Calculated properties

With r2SCAN+rVV10, we obtain for the reaction O-SiMe3* + HfCl4 → O-HfCl3* + SiMe3Cl (inhibitor's displacement; following O-H* + SiMe3(NMe2) → O-SiMe3* + HNMe2; the grafted Si is bonded to one O of the surface) on silanol-terminated SiO2(101) in the α-cristobalite structure, αOH = 4.9 OH/nm² (single silanols only) (1.63 nm² cell) a zero-point correction to the activation barrier (from the adsorbed state) of 0.00 eV, a zero-point correction to the transition-state energy (relative to the separated reactants) of 0.02 eV, a zero-point correction to the adsorption energy before reaction of 0.02 eV and a zero-point correction to the reaction energy (from the separated reactants to the separated products) of -0.02 eV.
Calculations on the reaction HfCp(NMe2)3 → C11H22HfN3* + H* (by C-H scission; HfCp(NMe2)3 = (cyclopentadienyl)tris(dimethylamido)hafnium) at a full inhibitor layer of trichloro(propyl)silane (bound by Si(nPr)Cl3 → SiC3H7Cl* + 2 Cl*; 1.3 per nm²), less one molecule per cell, on bare Ru(0001) (1.57 nm² cell) with r2SCAN+rVV10 (remark: not checked against measurements; the inhibitors move aside, over an unknown barrier) yield a transition-state energy (relative to the separated reactants) of -3.34 eV, an activation barrier (from the adsorbed state) of 0.40 eV, a shift of the transition-state energy by the inhibitor (inhibited less uninhibited surface, each at its best site) of -0.28 eV and a reaction energy (from the separated reactants to the adsorbed products) of -4.29 eV.
Calculations on the gas-phase reaction Zr(SiH3)Cl3 → Zr(SiH3)Cl2 + Cl with ωB97M-V//PBE0-D3(BJ) (remark: not checked against measurements) yield a bond dissociation enthalpy at 298 K of 496.9 kJ/mol, a Gibbs energy of reaction at 298 K and 1 bar of 451 kJ/mol, a Gibbs energy of reaction at 500 K and 1 bar of 420 kJ/mol and a Gibbs energy of reaction at 700 K and 1 bar of 389 kJ/mol.
With RPBE//rev-vdW-DF2, we obtain for the reaction CH2C* → CH2* + C* on Ir(211) an activation barrier from the adsorbed reactant of 1.78 eV.
With r²SCAN, we obtain for a F-on-N substitution (FN) in c-BN (charge +1, 1 unpaired electron) a displacement of F from the lattice site of 0.17 Å.
Calculations on the gas-phase reaction Ti(OMe)4 → TiH(OMe)3 + HCHO with transition-state theory on r2SCAN-D4//PBE0-D3(BJ) (remark: not checked against measurements; the saddle lies below the separated products) yield a log10 of the high-pressure rate constant in s⁻¹ (200 °C) of -12.6, a log10 of the high-pressure rate constant in s⁻¹ (300 °C) of -8.0 and a log10 of the high-pressure rate constant in s⁻¹ (400 °C) of -4.7.
With RPBE//r2SCAN+rVV10, we obtain for the reaction 1/2 Br2(g) → Br(surface) on Br-adsorbed Pt(111) (θ = 1.2 Br/nm², initially adsorbate-free surface) (0.80 nm² cell) (remark: r2SCAN+rVV10 missed its lab check; r2SCAN+rVV10's magnetism here may be an artefact) a mean reaction energy (from zero up to this coverage) of -0.96 eV.
With HSE06+rVV10 on r2SCAN+rVV10 geometries, we obtain for Ta adatom on freestanding 1H-MoS2 (monolayer) with one Mo atom substituted by Nb (remark: not checked against measurements; a trap on the path costs more to leave; assumes that the spin changes freely) a barrier to pass through the sheet from where it lands of 1.22 eV.